formula  system  method  permanent electric dipole moment [D]  mean static electronic polarizability ⟨α⟩ [Å^3]
gaseous PF2Br  name: bromodifluorophosphine  ωB97M-V without VV10//ωB97X-D3(BJ)  0.96  7.24